Simulation summary

Within RPBE on r2SCAN geometries, vacancy-mediated migration of osmium in tetragonal niobium trialuminide (space group I4/mmm) (substitutional on the Al site, paired with V_Al) (remark: not checked against measurements) is found to have a solute-vacancy binding energy (positive if they attract) of 0.11 eV. Vacancy-mediated migration of tantalum in cubic rhodium aluminide (space group Pm-3m) (substitutional on the Rh site, paired with V_Rh) was studied in optB86b-vdW on r2SCAN geometries (remark: not checked against measurements), where its solute-vacancy binding energy (positive if they attract) equals 0.13 eV. Vacancy-mediated migration of iridium in cubic AlOs (space group Pm-3m) (substitutional on the Os site, paired with V_Os) was studied in optB86b-vdW on r2SCAN geometries (remark: not checked against measurements), where its solute-vacancy binding energy (positive if they attract) equals 0.09 eV. Within optB86b-vdW on r2SCAN geometries, vacancy-mediated migration of ruthenium in trigonal Al₃Ni₂ (space group P-3m1) (substitutional on the Al site, paired with V_Al) (remark: not checked against measurements; the host rearranges differently round the pair and the lone vacancy; in the lowest pair an atom of Ni has filled the Al vacancy and left its own site empty) is found to have a solute-vacancy binding energy (positive if they attract) of 0.42 eV. Within RPBE on r2SCAN geometries, vacancy-mediated migration of titanium in hexagonal niobium mononitride (space group P-6m2) (substitutional on the Nb site, paired with V_Nb) (remark: not checked against measurements) is found to have a solute-vacancy binding energy (positive if they attract) of 0.16 eV. Vacancy-mediated migration of sodium in tetragonal CNTi₂ (space group I4₁/amd) (ordered alloy, substitutional on the Ti site, paired with a Ti vacancy) was studied in r²SCAN (remark: not checked against measurements), where its solute-vacancy binding energy (positive if they attract) equals -0.07 eV. Within RPBE on r2SCAN geometries, vacancy-mediated migration of palladium in cubic cobalt disilicide (space group Fm-3m) (begun from Pd on an Si site and an Si vacancy, lowest pair configuration with Pd relocated to an Co site) (remark: not checked against measurements; a structure wasn't relaxed in its final electronic state; the host rearranges differently round the pair and the lone vacancy) is found to have a solute-vacancy binding energy (positive if they attract) of 0.79 eV. Vacancy-mediated migration of potassium in trigonal divanadium nitride (space group P-31m) (on the V sublattice, in a pair with one V vacancy) was studied in PBEsol on r2SCAN geometries (remark: not checked against measurements), where its solute-vacancy binding energy (positive if they attract) equals 2.82 eV. Within r²SCAN, vacancy-mediated migration of osmium in cubic scandium trialuminide (space group Pm-3m) (substitutional on the Al site, paired with V_Al) (remark: not checked against measurements) is found to have a solute-vacancy binding energy (positive if they attract) of 0.04 eV. Vacancy-mediated migration of potassium in cubic trimolybdenum silicide (space group Pm-3n) (substitutional on the Mo site, paired with V_Mo) was studied in PBEsol on r2SCAN geometries (remark: not checked against measurements), where its solute-vacancy binding energy (positive if they attract) equals 2.13 eV. Vacancy-mediated migration of germanium in cubic ruthenium aluminide (space group Pm-3m) (begun from Ge on an Ru site and an Ru vacancy, lowest pair configuration with Ge relocated to an Al site) was studied in optB86b-vdW on r2SCAN geometries (remark: not checked against measurements; the host rearranges differently round the pair and the lone vacancy), where its solute-vacancy binding energy (positive if they attract) equals 0.52 eV. Within PBEsol on r2SCAN geometries, vacancy-mediated migration of titanium in hexagonal niobium disilicide (space group P6₂22) (substitutional on the Nb site, paired with V_Nb) (remark: not checked against measurements) is found to have a solute-vacancy binding energy (positive if they attract) of 0.03 eV. Within optB86b-vdW on r2SCAN geometries, Ge migration by the vacancy mechanism in RuSi (space group Pm-3m) (on Si's site, paired with a vacancy of Si) (remark: not checked against measurements) is found to have a solute-vacancy binding energy (positive if they attract) of 0.04 eV. Vacancy-mediated migration of hafnium in cubic AlIr (space group Pm-3m) (substitutional on the Al site, paired with V_Al) was studied in r²SCAN (remark: not checked against measurements; the ideal crystal is unstable in this method), where its solute-vacancy binding energy (positive if they attract) equals 0.20 eV. Vacancy-mediated migration of iron in hexagonal molybdenum phosphide (space group P-6m2) (substitutional on the Mo site, paired with V_Mo) was studied in r²SCAN (remark: not checked against measurements), where its solute-vacancy binding energy (positive if they attract) equals 0.07 eV. Vacancy-mediated migration of iridium in orthorhombic dimolybdenum carbide (space group Pbcn) (substituting for Mo, with an Mo vacancy partner, cell setting a < c < b) was studied in PBEsol on r2SCAN geometries (remark: not checked against measurements), where its solute-vacancy binding energy (positive if they attract) equals 0.45 eV. Within RPBE on r2SCAN geometries, vacancy-mediated migration of iridium in hexagonal zirconium diboride (space group P6/mmm) (substitutional on the Zr site, paired with V_Zr) (remark: not checked against measurements; may not be converged with the cell's size) is found to have a solute-vacancy binding energy (positive if they attract) of 0.65 eV. Vacancy-mediated migration of platinum in hexagonal tungsten carbide (space group P-6m2) (substitutional on the C site, paired with V_C) was studied in PBEsol on r2SCAN geometries (remark: not checked against measurements; the host rearranges differently round the pair and the lone vacancy), where its solute-vacancy binding energy (positive if they attract) equals 1.15 eV. Within optB86b-vdW on r2SCAN geometries, vacancy-mediated migration of iridium in cubic titanium mononitride (space group Fm-3m) (substitutional on the Ti site, paired with V_Ti) (remark: not checked against measurements) is found to have a solute-vacancy binding energy (positive if they attract) of 0.39 eV. Vacancy-mediated migration of calcium in cubic titanium monocarbide (space group Fm-3m) (substitutional on the Ti site, paired with V_Ti) was studied in PBEsol on r2SCAN geometries (remark: not checked against measurements), where its solute-vacancy binding energy (positive if they attract) equals 1.66 eV. Vacancy-mediated migration of indium in cubic trinickel silicide (space group Pm-3m) (begun from In on an Ni site and an Ni vacancy, lowest pair configuration with In relocated to an Si site) was studied in PBEsol on r2SCAN geometries (remark: not checked against measurements; the host rearranges differently round the pair and the lone vacancy), where its solute-vacancy binding energy (positive if they attract) equals 0.57 eV. Within RPBE on r2SCAN geometries, V migration by the vacancy mechanism in Ti2AlN (space group P63/mmc) (on Al's site, paired with a vacancy of Al) (remark: not checked against measurements) is found to have a solute-vacancy binding energy (positive if they attract) of 0.00 eV. Ni migration by the vacancy mechanism in ZrSi2 (space group Cmcm) (on Si's site, paired with a vacancy of Si, axes c < a < b) was studied in PBEsol on r2SCAN geometries (remark: not checked against measurements), where its solute-vacancy binding energy (positive if they attract) equals -0.35 eV. Cr migration by the vacancy mechanism in NbC (space group Fm-3m) (on Nb's site, paired with a vacancy of Nb) was studied in RPBE on r2SCAN geometries (remark: not checked against measurements; the ideal crystal is unstable in this method), where its solute-vacancy binding energy (positive if they attract) equals 0.08 eV.